| crystal | symmetry | system | theory | remark | result | experiment |
|---|---|---|---|---|---|---|
| HfPoSe4 | P2/m, monoclinic | - | rVV10 | - | lowest q = 0 optical phonon frequency ν_opt (minus sign if imaginary) 33.28 cm^-1 | - |
| Sb6AlN3As4 | R3m | - | rMS-RPBEl | - | electronic density of states near the Fermi level (within about 0.4 eV) 0.245 states/eV per atom | - |
| η-AuSn4 | Ccce, orthorhombic | - | HISS | - | electronic density of states near the Fermi level (within about 0.2 eV) 0.363 states/eV per atom | - |
| AgZn5 | I4/mcm, tetragonal | - | r2SCAN | - | volume 16.2 Å³ per atom | - |
| ordered AlP0.2Sb0.8 | R3m, rhombohedral | (0001) in-plane biaxial strain of +1.5% | PBEsol | doubtful: the gap is so narrow that the bands may be inverted | conduction-band effective mass 0.12 m_e | - |
| Zr6P3Se4S2 | C2/m | - | BEEF-vdW | - | formation energy from the elements -1.40 eV per atom | - |
| PbMgSn2S4 | Cmmm, orthorhombic | - | r2SCAN | - | Hill shear modulus 31.71 GPa; E_Hill 81.35 GPa; ν_VRH 0.283; longitudinal sound velocity v_l (polycrystalline) 4.433 km s⁻¹; aggregate shear-wave velocity V_S 2.440 km s⁻¹; elastic Debye temperature θ_D 283.6 K | - |
| Mo2NiCo | P4/mmm | on the lattice of Mo2RhCo | r2SCAN | - | C13 125.7 GPa; C33 270.8 GPa; C44 132.9 GPa; largest atomic spin magnetic moment 1.470 Bohr magnetons; ν_VRH 0.279 | - |
| mixed-valence perovskite CsAuBr3 | - | (001) in-plane biaxial strain of -2.4% | r2SCAN | - | unit-cell parameter a 7.608 Å; unit cell dimension c 11.57 Å; ρ 5.650 g/cm^3; nearest-neighbor distance averaged over all atoms 2.748 Å; min. Au–1NN distance 2.466 Å; maximum distance from Au to its first-shell neighbors 2.484 Å | unstrained CsAuBr3 (tetragonal distorted perovskite, I4/mmm): a = 7.759, c = 11.308 Å (powder X-ray diffraction) |
| Hg2CaGe | Fm-3m, cubic | - | HSE06 | without LO-TO splitting | highest optical phonon frequency at Γ 162 cm^-1 | - |
| Cu2HgGeSe2Te2 | Amm2, orthorhombic | +3.6% strain along [100], no Poisson relaxation | GAM | - | E_strain 6.448 meV atom⁻¹; axial stress under uniaxial loading (tensile positive) 2.021 GPa | - |
| NiCo2Ge2 | Pmma, orthorhombic | - | PET-OMat-S (machine-learned potential) | - | Hill shear modulus 85.70 GPa; E_Hill 220.6 GPa; ν_VRH 0.287; longitudinal sound velocity v_l (polycrystalline) 5.832 km s⁻¹; aggregate shear-wave velocity V_S 3.187 km s⁻¹; elastic Debye temperature θ_D 453.9 K | - |
| β-Nb2C | P-31m, trigonal | +1.12% [11-20]/[1-100] shear strain | PET-OMat-S (machine-learned potential) | - | E_strain 0.387 meV atom⁻¹; shear stress σ_s 0.881 GPa | - |
| CaTaNO2 | I4/mcm, tetragonal | - | WC | - | formation energy from the elements -2.47 eV per atom | - |
| Cs2RbCd12As9 | Cmmm, orthorhombic | - | HSE06 | - | computed bandgap energy 0.76 eV | - |
| CaScAu | P-62m | - | PET-OMat-S (machine-learned potential) | doubtful: it relaxed to a cell whose proportions differ from the given one's by over 8% | volume 25.2 Å³ per atom | - |
| CuAlF6 | P3, trigonal | - | r2SCAN | - | volume 10.8 Å³ per atom | - |
| CdZn5Se4Te2 | P31m | -1.6% biaxial strain in the (0001) plane | vdW-DF3-opt2 | - | computed bandgap energy 0.71 eV | - |
| Ba2PtFeZn6 | Fm-3m, cubic | - | PBEsol | - | formation energy from the elements -0.19 eV per atom | - |
| Ag2ZnSiSSe3 | Cm, monoclinic | (001) in-plane biaxial strain of -1.2% | r2SCAN | - | maximum distance from Se to its first-shell neighbors 3.136 Å; ε_zz (z normal to the (001) plane) 1.724 % | - |
| LaZnGa | Imma, orthorhombic | - | PBEsol | - | electronic density of states near the Fermi level (within about 0.2 eV) 0.497 states/eV per atom; Hill shear modulus 38.85 GPa; E_Hill 98.74 GPa; energy difference ΔE with respect to the Imm2 phase 43.38 meV atom⁻¹; ν_VRH 0.271; longitudinal sound velocity v_l (polycrystalline) 4.078 km s⁻¹ | - |
| Lu2In2SeS5 | Cm, monoclinic | - | optB88-vdW | - | computed bandgap energy 0.66 eV | - |
| CeGaO3 | R-3c, rhombohedral | - | r2SCAN | - | computed bandgap energy 0.82 eV | - |
| Mg2HgZnSeTe3 | Pm, monoclinic | - | r2SCAN | - | volume 31.0 Å³ per atom | - |
| AuRhO2 | P63/mmc, hexagonal | - | N12 | - | lowest q = 0 optical phonon frequency ν_opt (minus sign if imaginary) 69.34 cm^-1 | - |
| Hf2Co | I4/mcm, tetragonal | - | SCAN | doubtful: it includes the strain energy of another functional's geometry | formation energy from the elements -0.29 eV per atom | - |
| ordered In0.6Al0.4P | R3m, rhombohedral | (11-20) in-plane biaxial strain of -2% | LDA | - | conduction-band effective mass 0.39 m_e | - |
| ZrNb2WS8 | P3m1 | - | r2SCAN+D3(BJ) | - | electronic density of states near the Fermi level (within about 0.4 eV) 0.419 states/eV per atom | - |
| RhAuCu4 | Pmmm, orthorhombic | (001) in-plane biaxial strain of +1.5% | r2SCAN | - | maximum distance from Au to its first-shell neighbors 2.804 Å; ε_zz (z normal to the (001) plane) -1.991 % | - |
| Ta2Te8ICl | C2, monoclinic | - | rev-vdW-DF2 | - | unit-cell parameter a 8.915 Å; cell length b 13.28 Å; unit cell dimension c 6.699 Å; ρ 6.946 g/cm^3; nearest-neighbor distance averaged over all atoms 2.881 Å; β (conventional cell) 111.4 deg | - |
| BaCrV2O8 | P-3m1, trigonal | - | AM05 | - | electronic density of states near the Fermi level (within about 0.4 eV) 0.273 states/eV per atom; spin polarization near E_F 99.88 %; largest atomic spin magnetic moment 1.780 Bohr magnetons | - |
| RuCuZn2 | R-3m, rhombohedral | - | LDA | doubtful: it includes the strain energy of another functional's geometry | formation energy from the elements -0.03 eV per atom | - |